Crystal	Symmetry	Functional	Result
rhombohedral BaMnB2O6	R-3, no. 148	r2SCAN+U	average atomic basin volume of barium from Bader analysis 23.9 Å³; average atomic basin volume of manganese from Bader analysis 6.6 Å³; average atomic basin volume of boron from Bader analysis 1.6 Å³; average atomic basin volume of oxygen from Bader analysis 14.0 Å³
tetragonal NaNbO3	P4/mbm	DFT (r2SCAN)	average atomic basin volume of sodium from Bader analysis 8.3 Å³; average atomic basin volume of niobium from Bader analysis 8.8 Å³; average atomic basin volume of oxygen from Bader analysis 14.1 Å³
MgGaIO6	P-31c	DFT (r2SCAN)	average atomic basin volume of magnesium from Bader analysis 5.1 Å³; average atomic basin volume of gallium from Bader analysis 6.8 Å³; average atomic basin volume of iodine from Bader analysis 8.2 Å³; average atomic basin volume of oxygen from Bader analysis 13.0 Å³
tetragonal AlPt4Sc3	P4/mmm, no. 123	DFT (r2SCAN)	average atomic basin volume of scandium from Bader analysis 10.0 Å³; average atomic basin volume of platinum from Bader analysis 24.8 Å³; average atomic basin volume of aluminum from Bader analysis 5.9 Å³
La12Fe2In3	I4/mmm	DFT (r2SCAN)	average atomic basin volume of lanthanum from Bader analysis 30.8 Å³; average atomic basin volume of iron from Bader analysis 25.1 Å³; average atomic basin volume of indium from Bader analysis 43.1 Å³
RbNaCa2I6	R3	r2SCAN+rVV10	average atomic basin volume of rubidium from Bader analysis 29.9 Å³; average atomic basin volume of sodium from Bader analysis 11.0 Å³; average atomic basin volume of calcium from Bader analysis 14.7 Å³; average atomic basin volume of iodine from Bader analysis 56.5 Å³
cubic AmMnSrRaO6	F-43m, no. 216	r2SCAN+U	average atomic basin volume of radium from Bader analysis 23.4 Å³; average atomic basin volume of strontium from Bader analysis 17.4 Å³; average atomic basin volume of manganese from Bader analysis 6.8 Å³; average atomic basin volume of americium from Bader analysis 14.7 Å³; average atomic basin volume of oxygen from Bader analysis 12.9 Å³
Ba4EuPd3O12	C2/m	DFT (r2SCAN)	average atomic basin volume of barium from Bader analysis 23.2 Å³; average atomic basin volume of europium from Bader analysis 13.7 Å³; average atomic basin volume of palladium from Bader analysis 10.7 Å³; average atomic basin volume of oxygen from Bader analysis 13.3 Å³